{"compound": "triclinic Al₂InAsSb₂", "space_group": "P1", "system": "V_Sb× center (next to 1 Al and 3 In), 48-site supercell, all Δμ = 0 relative to the elemental phases", "method": "DFT-r2SCAN", "remark": "doubtful", "E_f [eV]": 2.04}
{"compound": "cubic Zr", "space_group": "Fm3̄m", "system": "V_Zr× center, 27-site supercell, all Δμ = 0 relative to the elemental phases", "method": "DFT-PBEsol", "E_f [eV]": 2.29, "measured": "Zr (β (bcc), Im-3m): vacancy formation energy 1.75 eV"}